DFT results

[GGA-PBEsol] MgHg6Te7 (space group R3m): arithmetic mean of the Voigt and Reuss shear moduli = 13.50 GPa, E_VRH = 36.48 GPa, elastic constant C11 = 64.01 GPa, elastic constant C12 = 32.59 GPa, elastic constant C13 = 27.40 GPa, elastic constant C33 = 66.01 GPa
[PET-OMAD-S+D3(BJ) (machine-learned potential)] H2GaCl5 (space group P1): arithmetic mean of the Voigt and Reuss shear moduli = 5.96 GPa, E_VRH = 13.89 GPa, ν (Hill average) = 0.166
[PET-MAD-S 1.6 (machine-learned potential)] BaAl2S4 (space group I422): arithmetic mean of the Voigt and Reuss shear moduli = 22.03 GPa, E_VRH = 54.78 GPa, elastic constant C11 = 58.22 GPa, elastic constant C12 = 19.20 GPa, elastic constant C13 = 16.75 GPa, elastic constant C33 = 108.6 GPa
[DFT-LDA] CsCu2BiCl6 (space group R-3): arithmetic mean of the Voigt and Reuss shear moduli = 3.27 GPa, E_VRH = 9.34 GPa, elastic constant C11 = 27.89 GPa, elastic constant C12 = 17.16 GPa, elastic constant C13 = 19.19 GPa
[SevenNet-l3i5+D3(BJ) (machine-learned potential)] LiAgCl2 (space group I-42d): arithmetic mean of the Voigt and Reuss shear moduli = 2.73 GPa, E_VRH = 7.93 GPa, elastic constant C11 = 31.77 GPa, elastic constant C12 = 28.19 GPa, elastic constant C13 = 25.79 GPa, elastic constant C33 = 26.99 GPa
[PET-OMat-S (machine-learned potential)] Ca2RhAgN (space group P4/mmm): arithmetic mean of the Voigt and Reuss shear moduli = 39.67 GPa, E_VRH = 100.7 GPa, elastic constant C11 = 113.8 GPa, elastic constant C12 = 21.08 GPa, elastic constant C13 = 42.08 GPa, elastic constant C33 = 285.2 GPa
[PET-OMat-S (machine-learned potential)] ordered MgS0.25Se0.25Te0.5 (space group R3m): arithmetic mean of the Voigt and Reuss shear moduli = 14.53 GPa, E_VRH = 38.81 GPa, elastic constant C11 = 61.09 GPa, elastic constant C12 = 28.94 GPa, elastic constant C13 = 25.02 GPa, elastic constant C33 = 74.14 GPa
[GGA-PBEsol] LaNaOTe (space group P4/nmm): arithmetic mean of the Voigt and Reuss shear moduli = 29.40 GPa, E_VRH = 74.65 GPa, elastic constant C11 = 102.6 GPa, elastic constant C12 = 35.52 GPa, elastic constant C13 = 34.20 GPa
[rVV10] As3PTe6 (space group Cm): arithmetic mean of the Voigt and Reuss shear moduli = 17.85 GPa, E_VRH = 44.36 GPa, largest normal-mode wavenumber at the simulation cell's Brillouin-zone center = 257.5 cm-1, As2Te3–P2Te3 mixing energy (C2/m endmembers as reference) = 2.172 meV per atom, ν (Hill average) = 0.242
[MACE-MPA-0+D3(BJ) (machine-learned potential)] BaAgBiS3 (space group P21/m): arithmetic mean of the Voigt and Reuss shear moduli = 22.23 GPa, E_VRH = 57.63 GPa, largest normal-mode wavenumber at the simulation cell's Brillouin-zone center = 266.3 cm-1, ν (Hill average) = 0.296, longitudinal sound speed in the polycrystalline material = 3.613 km s⁻¹, v_t (polycrystal) = 1.943 km s⁻¹
[SOGGA] Cd2Hg4STe5 (space group P3m1): arithmetic mean of the Voigt and Reuss shear moduli = 13.70 GPa, E_VRH = 37.29 GPa, elastic constant C11 = 66.98 GPa, elastic constant C12 = 35.11 GPa, elastic constant C13 = 30.93 GPa, elastic constant C33 = 73.33 GPa
[PET-MAD-S 1.6+D3(BJ) (machine-learned potential)] Hg2AtBr3 (space group Cm): arithmetic mean of the Voigt and Reuss shear moduli = 4.93 GPa, E_VRH = 12.75 GPa, largest normal-mode wavenumber at the simulation cell's Brillouin-zone center = 231.6 cm-1, HgAt2–HgBr2 mixing energy (Cmc21 endmembers as reference) = 11.70 meV per atom, ν (Hill average) = 0.292
[PET-OMAD-S (machine-learned potential)] Rb3SbSe4 (space group I-43m): arithmetic mean of the Voigt and Reuss shear moduli = 3.24 GPa, E_VRH = 8.94 GPa, elastic constant C11 = 28.65 GPa, elastic constant C12 = 4.51 GPa, elastic constant C44 = 0.75 GPa, ν (Hill average) = 0.381
[SevenNet-l3i5+D3(BJ) (machine-learned potential)] Li3Au3HF5 (space group Cm): arithmetic mean of the Voigt and Reuss shear moduli = 18.24 GPa, E_VRH = 50.07 GPa, largest normal-mode wavenumber at the simulation cell's Brillouin-zone center = 2238 cm-1, ν (Hill average) = 0.372, longitudinal sound speed in the polycrystalline material = 3.317 km s⁻¹, v_t (polycrystal) = 1.495 km s⁻¹
[MACE-MPA-0 (machine-learned potential)] BaYZn4 (space group Immm) (remark: doubtful: it relaxed to a cell whose proportions differ from the given one's by over 8%): arithmetic mean of the Voigt and Reuss shear moduli = 17.12 GPa, E_VRH = 44.77 GPa, ν (Hill average) = 0.308, longitudinal sound speed in the polycrystalline material = 3.327 km s⁻¹, v_t (polycrystal) = 1.754 km s⁻¹, θ_D from the mean sound velocity = 201.7 K
[GGA-PBEsol] In5GaAsP3Sb2 (space group P1): arithmetic mean of the Voigt and Reuss shear moduli = 26.59 GPa, E_VRH = 68.98 GPa, largest normal-mode wavenumber at the simulation cell's Brillouin-zone center = 313.5 cm-1, In5GaP4Sb2–In5GaAs4Sb2 mixing energy (C222 endmembers as reference) = 1.147 meV per atom, ν (Hill average) = 0.297, Vickers hardness predicted by an empirical model = 4.016 GPa
[GGA-PBEsol] ordered LaTa0.5Nb0.5S4 (space group C2): arithmetic mean of the Voigt and Reuss shear moduli = 28.38 GPa, E_VRH = 75.44 GPa, largest normal-mode wavenumber at the simulation cell's Brillouin-zone center = 417.5 cm-1, ν (Hill average) = 0.329, longitudinal sound speed in the polycrystalline material = 4.751 km s⁻¹, v_t (polycrystal) = 2.397 km s⁻¹
[MACE-MPA-0 (machine-learned potential)] ordered Sc0.25Ga0.5Al0.25N (space group P-4m2): arithmetic mean of the Voigt and Reuss shear moduli = 65.37 GPa, E_VRH = 171.3 GPa, elastic constant C11 = 310.3 GPa, elastic constant C12 = 52.04 GPa, elastic constant C13 = 117.9 GPa, elastic constant C33 = 175.6 GPa
[rVV10] SnSc4Te7 (space group P-3m1): arithmetic mean of the Voigt and Reuss shear moduli = 17.77 GPa, E_VRH = 45.03 GPa, elastic constant C11 = 67.53 GPa, elastic constant C12 = 20.18 GPa, elastic constant C13 = 17.57 GPa
[PET-OMat-S (machine-learned potential)] Ti3CoIr2Al6 (space group Cmmm): arithmetic mean of the Voigt and Reuss shear moduli = 81.62 GPa, E_VRH = 204.5 GPa, largest normal-mode wavenumber at the simulation cell's Brillouin-zone center = 357.5 cm-1, TiCoAl2–TiIrAl2 mixing energy (P4/mmm endmembers as reference) = 3.126 meV per atom, ν (Hill average) = 0.253, longitudinal sound speed in the polycrystalline material = 5.927 km s⁻¹
[PET-OMat-S+D3(BJ) (machine-learned potential)] CsRbPb2Cl6 (space group Pmn21): arithmetic mean of the Voigt and Reuss shear moduli = 8.06 GPa, E_VRH = 20.97 GPa, ν (Hill average) = 0.302, longitudinal sound speed in the polycrystalline material = 2.547 km s⁻¹, v_t (polycrystal) = 1.357 km s⁻¹, θ_D from the mean sound velocity = 142.0 K
[PET-OMAD-S (machine-learned potential)] CaZnSi (space group P4/nmm): arithmetic mean of the Voigt and Reuss shear moduli = 37.62 GPa, E_VRH = 92.91 GPa, elastic constant C11 = 109.8 GPa, elastic constant C12 = 26.22 GPa, elastic constant C13 = 39.96 GPa, elastic constant C33 = 93.83 GPa
[MACE-MPA-0 (machine-learned potential)] HfTiInN (space group P-3m1): arithmetic mean of the Voigt and Reuss shear moduli = 78.15 GPa, E_VRH = 199.5 GPa, elastic constant C11 = 245.8 GPa, elastic constant C12 = 86.36 GPa, elastic constant C13 = 99.97 GPa, elastic constant C33 = 276.3 GPa
[PET-OMat-S (machine-learned potential)] InAlB2P4 (space group Pm): arithmetic mean of the Voigt and Reuss shear moduli = 56.18 GPa, E_VRH = 139.8 GPa, ν (Hill average) = 0.244, Vickers hardness predicted by an empirical model = 8.483 GPa, longitudinal sound speed in the polycrystalline material = 6.914 km s⁻¹, v_t (polycrystal) = 4.022 km s⁻¹